First-principles data

Task: estimate the GGA-PBEsol result for vanadium-site Sn in W₃V₂N₅ (P6̄m2) (sublattice concentration 1/8) (remark: doubtful: the cells may differ in a second way, such as a distortion that only some of them made, so their differences needn't come from the stated change).
Answer: average DOS within approximately ±0.4 eV of the Fermi level 0.410 states/eV per atom

Task: estimate the GGA-PBEsol result for Ga₈RuCo₅Fe₂ (I4/mmm).
Answer: average DOS within approximately ±0.4 eV of the Fermi level 0.688 states/eV per atom, spin polarisation near the Fermi level -13.43 %, maximum local spin moment 0.329 μ_B and excess enthalpy over a mechanical mixture of P4/mmm FeCo₃Ga₄ and P4/mmm FeRu₃Ga₄ -0.840 meV/atom

Q: What does GGA-PBEsol give for neutral Sc on the Au site in AgAuScY (F4̄3m) (32-atom supercell)?
A: The average DOS within approximately ±0.4 eV of the Fermi level is 1.015 states/eV per atom.

Q: What does mTASK give for neutral Mo on the W site in ordered W₀.₂₅Mo₀.₇₅C (Pmn2₁) (32-atom supercell)?
A: The average DOS within approximately ±0.4 eV of the Fermi level is 0.186 states/eV per atom.

Q: What does HSE give for CrTi₃Zr₂N₆ (P1̄)?
A: The average DOS within approximately ±0.4 eV of the Fermi level is 0.291 states/eV per atom, the spin polarisation near the Fermi level is -16.85 % and the maximum local spin moment is 2.465 μ_B.

Q: What does optPBE-vdW give for ordered Sn₀.₅Ge₀.₅ (P1̄)?
A: The average DOS within approximately ±0.4 eV of the Fermi level is 0.081 states/eV per atom.

Q: What does r²SCAN+D4 give for Ag₃Ba₅ (Fmmm)?
A: The average DOS within approximately ±0.4 eV of the Fermi level is 0.979 states/eV per atom.

Task: estimate the r²SCAN result for Hg-site Cu in HgCdOSe (Pca2₁) (sublattice concentration 1/8).
Answer: average DOS within approximately ±0.4 eV of the Fermi level 0.180 states/eV per atom, spin polarisation near the Fermi level -20.92 %, cell spin magnetic moment 1.029 μ_B and maximum local spin moment 0.397 μ_B

Q: What does r²SCAN give for MoYO₄ (I4₁/amd)?
A: The average DOS within approximately ±0.4 eV of the Fermi level is 0.326 states/eV per atom, the spin polarisation near the Fermi level is 94.65 % and the maximum local spin moment is 0.508 μ_B.

Task: estimate the HSE result for Al substituting for Pt (site 3 of 3) in CoPt3Ni4 (Cm) (1 in 12).
Answer: average DOS within approximately ±0.4 eV of the Fermi level 0.293 states/eV per atom, spin polarisation near the Fermi level -25.72 %, cell spin magnetic moment 26.28 μ_B and maximum local spin moment 2.308 μ_B

Q: What does GGA-PBEsol give for Pt₅Rh₄ (I4/mmm)?
A: The average DOS within approximately ±0.4 eV of the Fermi level is 1.591 states/eV per atom, the VRH shear modulus G is 119.7 GPa, the Young's modulus E in the Hill approximation is 316.1 GPa, the single-crystal elastic constant C11 is 462.7 GPa, the single-crystal elastic constant C12 is 184.8 GPa and the single-crystal elastic constant C13 is 230.7 GPa.

Task: estimate the TPSS result for Hf4GeSi (I422).
Answer: average DOS within approximately ±0.4 eV of the Fermi level 0.448 states/eV per atom

Q: What does rMS-RPBEl give for Sn substituting for Ge (5-fold site) in ThIr2Ge2 (Cmme) (1 in 12)?
A: The average DOS within approximately ±0.4 eV of the Fermi level is 0.498 states/eV per atom.

Task: estimate the HSE result for Nb₃Hf₂C₅ (C2/m).
Answer: average DOS within approximately ±0.4 eV of the Fermi level 0.234 states/eV per atom

Task: estimate the r²SCAN result for HfZrTi2N4 (P4mm).
Answer: average DOS within approximately ±0.4 eV of the Fermi level 0.385 states/eV per atom

Task: estimate the HSE result for a neutral vacant Sc site in Zn₄FeSc (F4̄3m) (24-atom supercell).
Answer: average DOS within approximately ±0.4 eV of the Fermi level 0.227 states/eV per atom, spin polarisation near the Fermi level -29.63 %, cell spin magnetic moment 7.313 μ_B and maximum local spin moment 2.963 μ_B